## GaAu3Pd4 in I4/mmm, tetragonal
r²SCAN results
net magnetic moment: 0.00 μB/atom

## IrY2Ge2 in C2/m, monoclinic
HSE06 results
net magnetic moment: 0.00 μB/atom

## Bi2YO4Br in P4/mmm, tetragonal, (102)-oriented surface
r²SCAN results
remark: on (102), nearest to Bi and O
barrier to splitting gaseous H2 in r2SCAN: 0.57 eV
transition-state energy for splitting H2 in r2SCAN: 0.57 eV

## TiIn2O5 in Pnma, orthorhombic
r2SCAN, quasi-harmonic to first order results
mean linear thermal expansion at 300 K by r2SCAN: 6.2 10⁻⁶/K
mean linear thermal expansion from 300 to 1000 K by r2SCAN: 7.5 10⁻⁶/K
mean Grüneisen parameter at 300 K by r2SCAN: 1.22
thermal pressure coefficient at 300 K by r2SCAN: 3.29 MPa/K

## GaInV4C2 in P-6m2, hexagonal, (0001)-oriented surface
r²SCAN results
work function: 4.42 eV

## VCu23O24 in P-1, triclinic
r2SCAN+U results
net magnetic moment: 0.04 μB/atom

## Ni2Sn in P63/mmc
r²SCAN results
formation energy: -0.09 eV/atom

## Mn5MgO8 in I-4m2, tetragonal
HSE06 results
calculated band gap: 2.96 eV

## AlGaO2 in R-3m, rhombohedral
r2SCAN+rVV10 results
bulk modulus: 181 GPa

## Pb31SnSe32 in Pm-3m
r2SCAN+rVV10, harmonic results
lowest optical phonon at Γ (negative if imaginary) by r2SCAN: 21 cm⁻¹
highest phonon at Γ without the LO shift by r2SCAN: 147 cm⁻¹
lowest phonon among the waves that double the cell (negative if imaginary) by r2SCAN: 37 cm⁻¹
most imaginary phonon (negative, or 0 if there is none) by r2SCAN: 0 cm⁻¹
top of the phonon spectrum by r2SCAN: 155 cm⁻¹
mean phonon frequency by r2SCAN: 82 cm⁻¹

## Ti4Li2O9 in P-3c1, trigonal
r²SCAN results
depth of the self-trapped hole's level: 1.68 eV
hole self-trapping energy: 0.571 eV

## Nb2OF8 in P2/c
r²SCAN results
calculated band gap: 5.13 eV